DFT results

We ran r2SCAN+rVV10 on a surface Mo atom (bonded to 10 Mo, and to Al of the adsorbate; 0.1 Å below the adsorbate-free surface's top heavy atom) beside intact adsorbed AlCl3 on bare Mo(110) (coverage 0.89 per nm²) (remark: at best metastable, as a reacted form is lower) and found that its minimum Mo–Mo bond length is 2.60 Å, its longest Mo-Mo bond distance is 3.21 Å and its Mo–Al bond length to the adsorbate is 2.60 Å.